DFT results

[DFT (r2SCAN)] 4H-SiC (space group P63mc), Al on Si's site next to O on C's site: binding energy (positive if they attract) (Al_Si(-1) + O_C(+2) → Al_Si–O_C(+1)) = 1.79 eV, binding energy (positive if they attract) (Al_Si(-1) + O_C(+1) → Al_Si–O_C(0)) = 1.31 eV, binding energy (positive if they attract) (Al_Si(-1) + O_C(0) → Al_Si–O_C(-1)) = 0.81 eV
[hybrid DFT (HSE06)] β-gallium sesquioxide, calcium–silicon complex (Ca_Ga–Si_Ga): binding energy (positive if they attract) (Fermi level at the host's own trapped hole's level) = 0.14 eV, binding energy (positive if they attract) (Fermi level at mid-gap) = 0.62 eV, binding energy (positive if they attract) (Fermi level at the conduction band's bottom) = 0.62 eV, binding energy (positive if they attract) (between neutral defects) = 4.04 eV
[DFT (r2SCAN)] α-aluminum(III) oxide (space group R-3c), hafnium–hydrogen complex (Hf_Al–H_i): binding energy (positive if they attract) (Hf_Al(+1) + H_i(+1) → Hf_Al–H_i(+2)) = -0.33 eV, binding energy (positive if they attract) (Hf_Al(+1) + H_i(-1) → Hf_Al–H_i(0)) = 2.21 eV, binding energy (positive if they attract) (Hf_Al(0) + H_i(-1) → Hf_Al–H_i(-1)) = 1.37 eV, binding energy (positive if they attract) (Hf_Al(-1) + H_i(-1) → Hf_Al–H_i(-2)) = 0.83 eV
[PBE0] monoclinic zirconium(IV) oxide (space group P21/c), fluorine–lanthanum complex (F_O–La_Zr): binding energy (positive if they attract) (F_O(+1) + La_Zr(0) → F_O–La_Zr(+1)) = 0.26 eV, binding energy (positive if they attract) (F_O(+1) + La_Zr(-1) → F_O–La_Zr(0)) = 0.47 eV
[hybrid DFT (HSE06)] BN (space group F-43m), S on N's site next to a vacancy of B (remark: S_N–v_B(0) has rearranged away from the named sites): binding energy (positive if they attract) (S_N(+1) + v_B(-1) → S_N–v_B(0)) = 3.91 eV
[PBE0] cubic Sc2O3 (space group Ia-3), Al on Sc's site next to N on O's site (remark: the host may rearrange around Al_Sc–N_O(+3)): binding energy (positive if they attract) (Al_Sc(0) + N_O(+3) → Al_Sc–N_O(+3)) = 0.98 eV
[hybrid DFT (HSE06)] wurtzite ZnO (space group P63mc), N on O's site next to a vacancy of Zn (remark: N_O–v_Zn(+3) can rearrange into a lower defect; N_O–v_Zn can rearrange into a lower defect; the host may rearrange around N_O(+3)): binding energy (positive if they attract) (N_O(+3) + v_Zn(0) → N_O–v_Zn(+3)) = 5.27 eV
[hybrid DFT (HSE06)] indium gallium zinc oxide (space group P2/m), hafnium–lithium complex (Hf_In–Li_Zn), ordered alloy structure: binding energy (positive if they attract) (Fermi level at the valence band's top) = -0.04 eV, binding energy (positive if they attract) (Fermi level at mid-gap) = 0.48 eV, binding energy (positive if they attract) (Fermi level at the conduction band's bottom) = 0.48 eV, binding energy (positive if they attract) (between neutral defects) = 2.86 eV
[PBE0] monoclinic hafnium(IV) oxide, nitrogen–tantalum complex (N_O–Ta_Hf): binding energy (positive if they attract) (N_O(+2) + Ta_Hf(+1) → N_O–Ta_Hf(+3)) = -0.31 eV, binding energy (positive if they attract) (N_O(-1) + Ta_Hf(+1) → N_O–Ta_Hf(0)) = 0.61 eV, binding energy (positive if they attract) (N_O(-1) + Ta_Hf(0) → N_O–Ta_Hf(-1)) = 0.13 eV, binding energy (positive if they attract) (N_O(-1) + Ta_Hf(-1) → N_O–Ta_Hf(-2)) = -0.21 eV
[hybrid DFT (HSE06)] α-quartz silicon(IV) oxide (space group P3221), hafnium–magnesium complex (Hf_Si–Mg_Si): binding energy (positive if they attract) (Hf_Si(0) + Mg_Si(-1) → Hf_Si–Mg_Si(-1)) = 0.55 eV, binding energy (positive if they attract) (Hf_Si(0) + Mg_Si(-2) → Hf_Si–Mg_Si(-2)) = -0.05 eV
[hybrid DFT (HSE06)] elemental silicon, antimony–chlorine complex (Sb_Si–Cl_i) (remark: Sb_Si–Cl_i(+2) is lower with its parts further apart): binding energy (positive if they attract) (Sb_Si(+1) + Cl_i(+1) → Sb_Si–Cl_i(+2)) = -0.45 eV
[hybrid DFT (HSE06)] aluminium nitride, carbon–vacancy complex (C_N–V_N): binding energy (positive if they attract) (C_N(0) + v_N(+3) → C_N–v_N(+3)) = 0.39 eV, binding energy (positive if they attract) (C_N(0) + v_N(+2) → C_N–v_N(+2)) = 1.08 eV, binding energy (positive if they attract) (C_N(0) + v_N(+1) → C_N–v_N(+1)) = 0.58 eV, binding energy (positive if they attract) (C_N(-1) + v_N(+1) → C_N–v_N(0)) = 0.77 eV, binding energy (positive if they attract) (C_N(-1) + v_N(0) → C_N–v_N(-1)) = 0.33 eV, binding energy (positive if they attract) (C_N(-1) + v_N(-1) → C_N–v_N(-2)) = -0.07 eV
[hybrid DFT (HSE06)] rutile TiO2 (space group P42/mnm), Mg on Ti's site next to Mg on Ti's site (remark: sensitive to the host's soft mode; Mg_Ti–Mg_Ti(-4) may not be converged): binding energy (positive if they attract) (Mg_Ti(-2) + Mg_Ti(-2) → Mg_Ti–Mg_Ti(-4)) = -0.04 eV
[PBE0] α-quartz GeO2 (space group P3121), F on O's site next to Y on Ge's site (remark: Y_Ge can rearrange into a lower defect): binding energy (positive if they attract) (F_O(+1) + Y_Ge(0) → F_O–Y_Ge(+1)) = 1.44 eV, binding energy (positive if they attract) (F_O(+1) + Y_Ge(-1) → F_O–Y_Ge(0)) = 1.96 eV, binding energy (positive if they attract) (F_O(-1) + Y_Ge(-1) → F_O–Y_Ge(-2)) = 0.21 eV
[DFT (r2SCAN)] gallium mononitride, carbon–vacancy complex (C_Ga–V_N) (remark: C_Ga–v_N can rearrange into a lower defect): binding energy (positive if they attract) (C_Ga(+1) + v_N(+3) → C_Ga–v_N(+4)) = 1.15 eV, binding energy (positive if they attract) (C_Ga(+1) + v_N(+1) → C_Ga–v_N(+2)) = 1.11 eV, binding energy (positive if they attract) (C_Ga(+1) + v_N(0) → C_Ga–v_N(+1)) = 1.83 eV, binding energy (positive if they attract) (C_Ga(+1) + v_N(-1) → C_Ga–v_N(0)) = 1.87 eV
[hybrid DFT (HSE06)] hexagonal lanthanum sesquioxide (space group P-3m1), nitrogen–silicon complex (N_O–Si_La) (remark: N_O–Si_La(+5) may not be converged; N_O(+4) may not be converged): binding energy (positive if they attract) (N_O(+4) + Si_La(+1) → N_O–Si_La(+5)) = 0.72 eV
[PBE0] disilicon dinitride oxide (space group Cmc21), nitrogen–silicon divacancy (V_N–V_Si) (remark: v_N–v_Si(-2) can rearrange into a lower defect; v_N–v_Si can rearrange into a lower defect; v_N(0) can rearrange into a lower defect; v_N can rearrange into a lower defect; the host may rearrange around v_Si(-2); v_Si can rearrange into a lower defect): binding energy (positive if they attract) (v_N(0) + v_Si(-2) → v_N–v_Si(-2)) = 5.04 eV
[hybrid DFT (HSE06)] c-diindium trioxide, fluorine–hydrogen complex (F_O–H_i): binding energy (positive if they attract) (Fermi level at the host's own trapped hole's level) = -0.31 eV, binding energy (positive if they attract) (Fermi level at mid-gap) = -0.31 eV, binding energy (positive if they attract) (Fermi level at the conduction band's bottom) = -0.31 eV, binding energy (positive if they attract) (between neutral defects) = -0.31 eV
[DFT (r2SCAN)] magnesium monoxide, fluorine–gallium complex (F_O–Ga_Mg): binding energy (positive if they attract) (F_O(+1) + Ga_Mg(+1) → F_O–Ga_Mg(+2)) = -0.59 eV, binding energy (positive if they attract) (F_O(+1) + Ga_Mg(-1) → F_O–Ga_Mg(0)) = 1.44 eV
[PBE0] rhombohedral perovskite lanthanum aluminium oxide, silicon–vacancy complex (Si_Al–V_La): binding energy (positive if they attract) (Si_Al(+1) + v_La(-2) → Si_Al–v_La(-1)) = 0.25 eV, binding energy (positive if they attract) (Si_Al(+1) + v_La(-3) → Si_Al–v_La(-2)) = 0.34 eV
[hybrid DFT (HSE06)] gallium monoarsenide, carbon–zinc complex (C_As–Zn_Ga): binding energy (positive if they attract) (C_As(-1) + Zn_Ga(-1) → C_As–Zn_Ga(-2)) = -0.39 eV
[hybrid DFT (HSE06)] gallium monophosphide, nitrogen–tellurium complex (N_P–Te_P) (remark: the host may rearrange around N_P–Te_P(-1)): binding energy (positive if they attract) (N_P(0) + Te_P(+1) + 2 e⁻ → N_P–Te_P(-1)) = 0.76 eV
[PBE0] cubic yttrium sesquioxide, germanium–vacancy complex (Ge_Y–V_O) (remark: some electrons of Ge_Y(-2) may be the host's own): binding energy (positive if they attract) (Ge_Y(-2) + v_O(0) → Ge_Y–v_O(-2)) = 1.62 eV
[DFT (r2SCAN)] zircon-type hafnium(IV) silicate, hydrogen–hydrogen complex (H_i–H_i): binding energy (positive if they attract) (H_i(+1) + H_i(+1) → H_i–H_i(+2)) = -0.24 eV, binding energy (positive if they attract) (H_i(-1) + H_i(+1) → H_i–H_i(0)) = 1.60 eV, binding energy (positive if they attract) (H_i(-1) + H_i(-1) → H_i–H_i(-2)) = 0.05 eV